Simulation summary

| compound | space group | system | experimental value | method | result |
|---|---|---|---|---|---|
| rock-salt rubidium iodide | Fm-3m | - | band gap 6.24 eV (from Wannier series limit, n=1 and 2 lines, optical exciton series) | RPBE | computed lowest direct bandgap 4.162 eV |
| La2Sc2InGa2N7 | Imm2 | - | - | r²SCAN | CBM effective mass 0.83 m₀ |
| orthorhombic Ni3Cu | Cmmm | - | - | LDA | net magnetization 0.29 μB per atom |
| monoclinic Pd2NiPtGe4 | Pm | (001)-plane biaxial strain: -1.6% | - | PBE | density of states N(E) averaged over approximately E_F ± 0.2 eV 0.334 states/eV per atom |
| cubic Cu (copper) | Fm-3m | +3% (110) biaxial strain, out-of-plane dimension fixed | - | PBEsol | density of states N(E) averaged over approximately E_F ± 0.2 eV 0.321 states/eV per atom; average v_F 10.54 10⁵ m/s |
| cubic Zr6Co16Ga6Al | Fm-3m | - | - | PBE | ΔH_f -0.42 eV per atom |
| orthorhombic Ta2VO6 | Cmmm | - | - | PET-OMat-S (machine-learned potential) | VRH shear modulus G 83.76 GPa; VRH Young's modulus 218.0 GPa; energy relative to the ordered P42/mnm structure 50.12 meV/atom; polycrystalline Poisson's ratio ν (Hill average) 0.301; longitudinal sound velocity v_l (polycrystalline) 6.128 km/s; polycrystalline transverse sound velocity 3.269 km/s |
| zinc-blende ZnS | F-43m | (001)-plane biaxial strain: +2.4% | unstrained ZnS (zincblende, F-43m): hole mass 0.59 m_e (300 K) | LDA | harmonic mean of the directional hole effective masses 0.342 m₀; E_strained − E_unstrained 6.452 meV/atom; avg. in-plane stress (+ = tension) 2.260 GPa |